Calculated properties

Crystal & Space group & Theory & Theoretical bandgap energy [eV] \\
\hline
BeGe3O7 & Cmcm & DFT (r2SCAN) & 3.5 \\
Al1 Ir2 Sb3 Te2 & No. 7 & hybrid DFT (HSE06) & 0.8 \\